Compound & Symmetry & Method & Reflectance (450 nm) [%] & Reflectance (550 nm) [%] & Reflectance (633 nm) [%] & Reflectance (650 nm) [%] \\
\hline
Nb$_2$NiSe$_2$S$_4$ & C2/m & r2SCAN+rVV10 & 35 & 34 & 36 & 36 \\